AlCo2Ta2 (P4/mbm, #127) by DFT-LDA => average volume per atom 13.7 Å³ per atom